First-principles data

crystal & space group & method & remark & magnetic moment [Bohr magnetons per atom] \\
\hline
RbFeSe$_2$ & I$\bar{4}$m2, #119 & r2SCAN+rVV10 & - & 0.00 \\
BaAcH3 & P3m1 & r2SCAN meta-GGA & - & 0.00 \\
HoCuPH & P4/nmm, #129 & r2SCAN meta-GGA & 4f moments left out & 0.00 \\
LuAgS$_2$ & I4$_1$md, #109 & HSE06 hybrid DFT & - & 0.00 \\
Cs$_2$ThCl$_6$ & Fm$\bar{3}$m, #225 & DFT (PBEsol) & - & 0.00 \\
Ge2ClF3 & P-3m1 & r2SCAN+rVV10 & - & 0.00 \\
BiInTeSe$_2$ & R3m, #160 & r2SCAN meta-GGA & - & 0.00 \\
ThNb2Ge2C & P4/mmm & r2SCAN+rVV10 & - & 0.00 \\
Sc$_3$TaC$_2$ & R$\bar{3}$m, #166 & r2SCAN meta-GGA & the magnetic order is undecided & 0.00 \\
TiCoBeAl & F$\bar{4}$3m, #216 & r2SCAN meta-GGA & - & 0.00 \\
Pt2In3 & P-3m1 & r2SCAN meta-GGA & - & 0.00 \\
K5LaTe8 & I-4 & r2SCAN+rVV10 & - & 0.00 \\
ThSn & Fm-3m & r2SCAN meta-GGA & - & 0.00 \\
AlLi3Cl6 & R3, No. 146 & HSE06 hybrid DFT & - & 0.00 \\
YBi2O4Br & P4/mmm & rev-vdW-DF2 & - & 0.00 \\
LiCd$_2$Bi & P4/mmm, #123 & r2SCAN meta-GGA & - & 0.00 \\
LiSrPt & Pnma & r2SCAN meta-GGA & - & 0.00 \\
Cu5ZnAl3 & P-62m & r2SCAN meta-GGA & - & 0.00 \\
BaIn$_2$Te$_4$ & Ama2, #40 & r2SCAN+rVV10 & - & 0.00 \\
ZrTa2Tc2Os & P-3m1 & r2SCAN meta-GGA & - & 0.00 \\
LaSb$_2$O$_4$I & P4/mmm, #123 & r2SCAN+rVV10 & - & 0.00 \\
Hf$_2$GeTe$_2$ & R$\bar{3}$m, #166 & r2SCAN+rVV10 & - & 0.00 \\
Ni2Pd2Be3Al & P4/mmm & r2SCAN meta-GGA & - & 0.00 \\
SrZnO$_2$ & Pnma, #62 & r2SCAN meta-GGA & - & 0.00 \\
Cr$_2$S$_2$ICl & Pmm2, #25 & r2SCAN+rVV10 & the magnetic order is undecided & 1.00 \\
Ag2AlBS4 & Pc & r2SCAN meta-GGA & - & 0.00 \\
ZrCu$_4$Ag & F$\bar{4}$3m, #216 & r2SCAN meta-GGA & - & 0.00 \\
YBiH$_2$ & P6$_3$/mmc, #194 & r2SCAN meta-GGA & - & 0.00 \\
MgH$_2$ & R3, #146 & r2SCAN meta-GGA & - & 0.00 \\
BaPbLaF$_7$ & Cm, #8 & r2SCAN meta-GGA & - & 0.00 \\
Nb$_2$SnB & P6$_3$/mmc, #194 & r2SCAN meta-GGA & - & 0.00 \\
CaMgAs & P4/nmm & r2SCAN meta-GGA & - & 0.33 \\